Calculated properties

| Formula | Symmetry | Case | Theory | Remark | Result |
|---|---|---|---|---|---|
| Rb2Li14Pb3O14 | Immm | Sb on Pb's site, site 2c at 0.5 0.5 0 | r2SCAN with HSE06 band edges | further charges may be stable | unpaired electrons (charge +1) 0.00; unpaired electrons (charge 0) 1 |
| BaSr3O4 | Cmmm | K on Ba's site | r2SCAN with HSE06 band edges | further charges may be stable | unpaired electrons (charge 0) 1; unpaired electrons (charge -1) 0.00 |
| Li₄Ta₃NbO₁₂ | R3, no. 146 | Co_{Li} defect, 3a position with (x, y, z) = (0, 0, 0.75) | r2SCAN with HSE06 band edges | further charges may be stable | unpaired electrons (charge +4) 2; unpaired electrons (charge +3) 1; unpaired electrons (charge +2) 0.00; unpaired electrons (charge +1) 3; unpaired electrons (charge 0) 2 |
| PdSO₄ | C2/c, no. 15 | Cuᵢ defect | r2SCAN with HSE06 band edges | further charges may be stable | unpaired electrons (charge +1) 0.00; unpaired electrons (charge 0) 1 |
| C6H3N2SBr | P-1 | O on N's site, site 2i at 0.31 0.73 0.94 | r2SCAN+rVV10 with HSE06 band edges | further charges may be stable | unpaired electrons (charge +1) 0.00; unpaired electrons (charge 0) 1 |
| HfZr₃O₈ | P1, no. 1 | Cl_{O} defect, 1a position with (x, y, z) = (0.34, 0.36, 0.4) | r2SCAN with HSE06 band edges | - | unpaired electrons (charge +1) 0.00; unpaired electrons (charge 0) 1; unpaired electrons (charge -1) 0.00 |
| BaB2Se6 | Cmce | B vacancy | r2SCAN with HSE06 band edges | further charges may be stable | unpaired electrons (charge +1) 0.00; unpaired electrons (charge 0) 1; unpaired electrons (charge -1) 0.00 |
| Cu₂MgSiTe₄ | I-42m, no. 121 | Fe_{Mg} defect | r2SCAN+rVV10 with HSE06 band edges | further charges may be stable | unpaired electrons (charge 0) 4; unpaired electrons (charge -1) 3 |